Task: estimate the r²SCANh result for monoclinic titanium tin oxide (Ti3SnO8) in P2/m, #10.
Answer: electronic contribution to the dielectric constant 5.58, frequency of the softest optical mode at the Brillouin-zone center -49 1/cm and frequency of the highest optical mode at the Γ point (LO–TO splitting included) 827 1/cm

Q: What does r²SCAN give for tetragonal Zr3GeO8 in I-42m, #121?
A: The electronic contribution to the dielectric constant is 4.78, the frequency of the softest optical mode at the Brillouin-zone center is 134 1/cm and the frequency of the highest optical mode at the Γ point (LO–TO splitting included) is 797 1/cm.

Task: estimate the r²SCAN result for pyrochlore yttrium pyrogermanate.
Answer: electronic contribution to the dielectric constant 4.08, frequency of the softest optical mode at the Brillouin-zone center 84 1/cm and frequency of the highest optical mode at the Γ point (LO–TO splitting included) 753 1/cm

Task: estimate the r²SCANh result for Pb2Sb2O7 in Ima2.
Answer: electronic contribution to the dielectric constant 4.70, frequency of the softest optical mode at the Brillouin-zone center 45 1/cm and frequency of the highest optical mode at the Γ point (LO–TO splitting included) 781 1/cm

Task: estimate the HSE result for monoclinic Mg2Ge3O8 in C2/m, #12.
Answer: electronic contribution to the dielectric constant 3.18, frequency of the softest optical mode at the Brillouin-zone center 179 1/cm and frequency of the highest optical mode at the Γ point (LO–TO splitting included) 793 1/cm

Task: estimate the r²SCANh result for tetragonal ordered BeSn0.5Ge0.5P2 in I-4, #82.
Answer: electronic contribution to the dielectric constant 9.20, frequency of the softest optical mode at the Brillouin-zone center 124 1/cm and frequency of the highest optical mode at the Γ point (LO–TO splitting included) 615 1/cm

Task: estimate the r²SCAN result for rhombohedral strontium bismuth telluride (SrBi2Te4) in R-3m, #166.
Answer: electronic contribution to the dielectric constant 13.67

Q: What does r²SCAN give for orthorhombic erbium gallium sulfide (Er3GaS6) in Cmc2_1, #36?
A: The electronic contribution to the dielectric constant is 6.08.

Task: estimate the r²SCANh result for wulfenite (lead molybdate) in I4_1/a, #88.
Answer: electronic contribution to the dielectric constant 4.67, frequency of the softest optical mode at the Brillouin-zone center 59 1/cm and frequency of the highest optical mode at the Γ point (LO–TO splitting included) 913 1/cm

Task: estimate the HSE result for rhombohedral titanium niobium oxide (TiNb3O6) in R-3, #148.
Answer: electronic contribution to the dielectric constant 7.33, frequency of the softest optical mode at the Brillouin-zone center 146 1/cm and frequency of the highest optical mode at the Γ point (LO–TO splitting included) 792 1/cm

Q: What does r²SCANh give for Pb3TiO5 in P21?
A: The electronic contribution to the dielectric constant is 4.78, the frequency of the softest optical mode at the Brillouin-zone center is 30 1/cm and the frequency of the highest optical mode at the Γ point (LO–TO splitting included) is 792 1/cm.

Q: What does HSE06, on the structure from r²SCAN+U give for trigonal Ba3Fe3SbSi2O14 in P321, #150?
A: The electronic contribution to the dielectric constant is 3.41.

Task: estimate the r²SCAN result for cubic intermetallic NbCoSn in F-43m, #216.
Answer: electronic contribution to the dielectric constant 21.96, frequency of the softest optical mode at the Brillouin-zone center 210 1/cm, frequency of the highest optical mode at the Γ point (LO–TO splitting included) 316 1/cm and mean polar phonon frequency 251 1/cm

Q: What does r²SCAN give for monoclinic barium magnesium fluoride (Ba2Mg3F10) in C2/m, #12?
A: The electronic contribution to the dielectric constant is 2.24, the frequency of the softest optical mode at the Brillouin-zone center is 52 1/cm and the frequency of the highest optical mode at the Γ point (LO–TO splitting included) is 570 1/cm.

Task: estimate the r²SCANh result for rhombohedral potassium lutetium oxide (KLuO2) in R-3m, #166.
Answer: electronic contribution to the dielectric constant 3.29, frequency of the softest optical mode at the Brillouin-zone center 105 1/cm and frequency of the highest optical mode at the Γ point (LO–TO splitting included) 532 1/cm

Q: What does r²SCAN give for rhombohedral ordered Ge0.125Si0.875 in R-3m, #166?
A: The electronic contribution to the dielectric constant is 12.04, the frequency of the softest optical mode at the Brillouin-zone center is 92 1/cm and the frequency of the highest optical mode at the Γ point (LO–TO splitting included) is 508 1/cm.

Q: What does HSE06, on the structure from r²SCAN+U+rVV10 give for LuMoO4 in C2/c?
A: The electronic contribution to the dielectric constant is 4.81.

Q: What does r²SCANh give for tetragonal Cu2AlBSe4 in I-4, #82?
A: The electronic contribution to the dielectric constant is 7.15, the frequency of the softest optical mode at the Brillouin-zone center is 70 1/cm and the frequency of the highest optical mode at the Γ point (LO–TO splitting included) is 567 1/cm.

Task: estimate the r²SCAN result for tetragonal ordered Mg0.4Cd0.6Se in I-4m2, #119.
Answer: electronic contribution to the dielectric constant 5.42, frequency of the softest optical mode at the Brillouin-zone center 37 1/cm and frequency of the highest optical mode at the Γ point (LO–TO splitting included) 316 1/cm

Q: What does r²SCANh give for Bi3GaO6 in Cmc21?
A: The electronic contribution to the dielectric constant is 5.15, the frequency of the softest optical mode at the Brillouin-zone center is -88 1/cm and the frequency of the highest optical mode at the Γ point (LO–TO splitting included) is 708 1/cm.

Q: What does r²SCAN give for Ga2TeS2 in I41md?
A: The electronic contribution to the dielectric constant is 6.01.

Q: What does r²SCANh give for AgScSe2 in P-3m1?
A: The electronic contribution to the dielectric constant is 9.05, the frequency of the softest optical mode at the Brillouin-zone center is 48 1/cm and the frequency of the highest optical mode at the Γ point (LO–TO splitting included) is 305 1/cm.

Task: estimate the r²SCANh result for monoclinic barium magnesium titanium nitride (BaMg3TiN4) in Cm, #8.
Answer: electronic contribution to the dielectric constant 5.56, frequency of the softest optical mode at the Brillouin-zone center 90 1/cm and frequency of the highest optical mode at the Γ point (LO–TO splitting included) 801 1/cm

Task: estimate the r²SCANh result for orthorhombic barium yttrium copper sulfide (BaYCuS3) in Cmcm, #63.
Answer: electronic contribution to the dielectric constant 5.68, frequency of the softest optical mode at the Brillouin-zone center 63 1/cm and frequency of the highest optical mode at the Γ point (LO–TO splitting included) 336 1/cm